DFT-PBEsol predicts that the (11-20) surface of In2AlAs2Sb (space group P3m1) (8.6 Å film) has an E_vac − E_CBM of 4.02 eV.